DFT results

At the DFT (r2SCAN) level, orthorhombic Ge3Pb2 in Imma shows a N(E) within ~0.2 eV of EF of 0.167 states/eV per atom.

According to DFT (r2SCAN), Cu2HgSnSe3Te in Cm (-1.5% biaxial strain in the (010) plane) has a N(E) within ~0.2 eV of EF of 0.068 states/eV per atom, an E_strain of 3.541 meV/atom and a mean in-plane stress (negative in compression) of -1.442 GPa.